First-principles data

α-cristobalite SiO2(101) at a single-silanol coverage of 4.9 groups/nm², etch step (*O)3Si(CF3) + HF(g) + H2O(g) → (*O)2SiF(CF3) + *OH + H2O(g) (HF breaking the Si-O back bond, with H2O as the proton's relay), 1.63 nm² cell / rev-vdW-DF2//r²SCAN+rVV10 (remark: not checked against measurements; a better way to the gas may need less; the product is barely a minimum) / energy required to desorb the volatile reaction product 0.64 eV